First-principles data

W at the Hf site near the interface of a-HfO2 on ML WSe2 (2.7 Å into the amorphous HfO2 from interface 1, at a site bonded to 7 O) was studied in HSE06+D3(BJ) (remark: one site in one model; this method missed its lab check), where its Fermi contact coupling of 183W at the atom carrying the most spin, charge state 0 equals -49.3 MHz.